HfZr₄In (Cmmm) / DFT-LDA / average DOS within approximately ±0.2 eV of the Fermi level 1.168 states/eV per atom
Cr4AgZnS8 (F-43m) / PET-OMat-S (machine-learned potential) / K_0 82 GPa
ZrNb3Pt8 (Immm) / DFT (PBEsol) / ΔE_f -0.76 eV/atom
ordered Cd₀.₈Mg₀.₂Se (I4̄) / SCAN+rVV10 / electron effective mass m* 0.12 m0
La18Ir3CoNi2 (P-1) / SOGGA / average DOS within approximately ±0.4 eV of the Fermi level 1.278 states/eV per atom
Ti6Fe7 (R-3m) / DFT (PBEsol) / magnetic moment per atom 0.39 μB per atom
Cs₂ScAgH₆ (Fm3̄m) / PET-MAD-S 1.6 (machine-learned potential) / lowest zone-center optical phonon frequency (negative if imaginary) -37.22 cm-1
Fe6CN2 (P-31m), at 15 GPa / PBEsol+SOC / average DOS within approximately ±0.2 eV of the Fermi level 1.053 states/eV per atom / largest local magnetic moment (spin contribution) 1.268 Bohr magnetons / magnitude of the largest atomic orbital magnetic moment 0.012 Bohr magnetons